Task: estimate the harmonic transition-state theory on RPBE//rev-vdW-DF2 result for Ni(CH2CHCH2)(CH2CHCH)* → Ni(CH2CHCH2)* + CH2CHCH* on Al-terminated NiAl(100).
Answer: log10 of the forward rate constant in s⁻¹ (200 °C) 7.3, log10 of the forward rate constant in s⁻¹ (300 °C) 8.4, log10 of the forward rate constant in s⁻¹ (400 °C) 9.2 and log10 of the backward rate constant in s⁻¹ (300 °C, per site at unit coverages) 4.1

Q: What does DFT-HSE06 give for Au on Mg's site in MgO (Fm-3m) (charge +2, spin 1/2, about D4h symmetry, nucleus: Au with 6 O at 2.02 to 2.21 Å, part of the defect and with the most spin) (remark: transition-metal guests' couplings missed their lab check; the orbital term is left out, and may be large)?
A: The principal ¹⁹⁷Au hyperfine value (smallest in size) is -38.5 MHz, the principal ¹⁹⁷Au hyperfine value (middle in size) is -90.5 MHz, the principal ¹⁹⁷Au hyperfine value (largest in size) is -90.5 MHz and the core-polarization part of the isotropic ¹⁹⁷Au hyperfine coupling is -71.9 MHz.

Task: estimate the RPBE + transition-state theory with a kT/h prefactor result for an O vacancy near the SiO2/Si0.75Ge0.25(001) interface, Si0.75Ge0.25 coherently strained to Si (2.0 Å into the amorphous SiO2 from interface 1, total charge 0, reaction: Si-Si + HCl → Si-Cl + H-Si) (remark: one path at one site in one model; may include a change elsewhere in the stack; not checked against measurements).
Answer: log10 of the zero-point-corrected forward rate per second (at 125 °C) 1.1, log10 of the zero-point-corrected forward rate per second (at 400 °C) 6.1, log10 of the zero-point-corrected reverse rate per second (at 125 °C) -9.6 and log10 of the zero-point-corrected reverse rate per second (at 400 °C) -0.2

Task: estimate the r2SCAN ΔSCF result for an Al atom (bonded to 4 O at 1.74 to 1.84 Å; 2.0 Å from the defect's centre; 4.0 Å into the amorphous Al2O3 from the electrode's outer plane) at an O vacancy (2.0 Å into the amorphous Al2O3 from the electrode's outer plane) in a stack of amorphous Al2O3 between TaN(001) electrodes with 4.8 more O per nm² (remark: atoms' shifts narrowly missed their lab check; one small model of the interface; the stack has a lower, rebuilt form; includes a wider rearrangement of the stack; the oxide's binding energies are probably too high).
Answer: core-level Al 2p binding energy (from the Fermi level, calibrated to one measured line) 75.47 eV